DFT results

## surface reaction Al(CH3)3(ads) + RuF5(ads) → Al(CH3)3F(ads) + RuF4(ads) on Ru(0001)
harmonic transition-state theory on optB88-vdW//rev-vdW-DF2 results
remark: the same calculation in rev-vdW-DF2 missed its lab check on barriers; a bond is so stretched that an adsorbate may be little more than its pieces; a pose with a barely broken bond is lower; a lower path, on which other bonds change too, may exist; no saddle, as the path falls straight to the products; further bonds break past the saddle
log10 of the reverse rate coefficient in s⁻¹ per surface site at 300 °C, for unit coverages of the reacting species: -6.0

## reaction Al(dmap)Cl* → Al(dmap)* + Cl* on Al/Ni-terminated NiAl(110), dmap: 1-dimethylamino-2-propoxide
harmonic transition-state theory on optB88-vdW//rev-vdW-DF2 results
remark: the same calculation in rev-vdW-DF2 missed its lab check on barriers; a lower minimum than the products' lies just after the saddle
log10 of the reverse rate coefficient in s⁻¹ per surface site at 300 °C, for unit coverages of the reacting species: 13.1

## SiHBr3* → SiHBr2* + Br* on the Si-terminated (10-11) surface of hexagonal MoSi2
harmonic transition-state theory on RPBE//rev-vdW-DF2 results
remark: the surface itself rearranges; the saddle is mainly another motion than the bond's breaking; further bonds break past the saddle
log10 of the reverse rate coefficient in s⁻¹ per surface site at 300 °C, for unit coverages of the reacting species: 3.8

## H-H bond scission in adsorbed H2 to give 2 H* on Rh(111) precovered by 7.9 H nm⁻², lateral cell area: 1.01 nm²
harmonic transition-state theory on RPBE//rev-vdW-DF2 results
log10 of the reverse rate coefficient in s⁻¹ per surface site at 300 °C, for unit coverages of the reacting species: 8.9
base-10 logarithm of the reaction probability per incident gas molecule at 300 °C, if not blocked by the layer: -0.6